Calculated properties

## gas-phase dissociation Si(nPr)Cl → SiCl + nPr
r2SCAN-D4//ωB97X-D3(BJ) results
remark: not checked against measurements
D_0: 2.70 eV

## reaction ReH3(g) → ReH2(g) + H(g)
r2SCAN-D4//ωB97X-D3(BJ) results
remark: not checked against measurements; a ground state's spin is unsure
D_0: 2.72 eV